First-principles data

PET-OMAD-S+D3(BJ) (machine-learned potential) run on Mg2Zn3S5 (magnesium zinc sulfide) in Imm2, no. 44 finished: volume = 20 Å³ per atom
r²SCAN run on Ir4In4AlB (iridium indium aluminum boride) in C2/m, no. 12 finished: volume = 17 Å³ per atom
PET-OMat-S (machine-learned potential) run on Ac2SeSBr2 in P-4m2, no. 115 finished: volume = 34 Å³ per atom
MACE-MPA-0+D3(BJ) (machine-learned potential) run on BaSrZnSeO6 in F-43m, no. 216 finished: volume = 12 Å³ per atom